Computed values

With evGW0@r2SCAN, we obtain for selenium-site arsenic (As_Se) (site 2 of 2) in Se₂S [No. 4] (on 1 of 24 sublattice sites) a theoretical gap between the highest occupied and lowest unoccupied levels of 1.325 eV.
With DFT (PBEsol), we obtain for the TiTaO₄ (010) surface [No. 13] (film 11.3 angstroms in thickness) a D(E) averaged from about 0.2 eV below to about 0.2 eV above EF of 0.544 states/eV per atom, an electron spin polarization in an energy window around EF of 89.36 % and a highest spin moment of any atom of 0.547 μB.
Calculations on ScZrInGa [P4mm] with DFT (PBEsol) yield an elastic constant C33 of 143.2 GPa, an elastic constant C44 of 71.11 GPa, a Poisson's ratio (Hill) of 0.278, a longitudinal wave speed cL in a polycrystal of 4.833 km/s, a transverse elastic wave velocity in the polycrystal of 2.681 km/s and a Debye temperature from elastic constants of 329.3 K.
With hybrid DFT (HSE06), we obtain for the ordered In₀.₂₅Al₀.₇₅P₀.₂₅As₀.₇₅ (112̄0) surface [No. 156] (film 6.1 angstroms in thickness) an ionisation energy of 5.9 eV.
With hybrid DFT (HSE06), we obtain for silver-site copper (Cu_Ag) in K₂AuAgO₄ [No. 6] (on 1 of 4 sublattice sites) a substitution energy E_sub of -1.5 eV.
Calculations on Co substituting for Fe in YFeC [P42/mmc] (1 in 8) with r2SCAN+rVV10 (remark: doubtful) yield a D(E) averaged from about 0.4 eV below to about 0.4 eV above EF of 0.477 states/eV per atom, an electron spin polarization in an energy window around EF of -35.40 %, a M_tot per cell of 11.47 μB and a highest spin moment of any atom of 2.455 μB.
Calculations on the La₂Rh₂Pd (101) surface [No. 127] (film 6.9 angstroms in thickness) with MS-B86bl (remark: doubtful: it includes the strain energy of another functional's geometry) yield a surface energy σ of 0.9 J m⁻².
Calculations on VH₄O₂Cl₂ [No. 12] with PBEsol+SOC (remark: not the ground state) yield a net magnetic moment μ of 0.3 Bohr magnetons per atom.